Simulation summary

When La4O4ICl3 in #99 is calculated with r2SCAN+rVV10, the calculated band gap is 3.89 eV. When BaHg2CdS4 in I222 is calculated with DFT-HSE06, the calculated band gap is 2.37 eV. When Ba2Rh3Ir in #166 is calculated with DFT-PBEsol, the calculated band gap is 0.00 eV. When CdHfO3 in #161 is calculated with DFT-HSE06, the calculated band gap is 4.05 eV.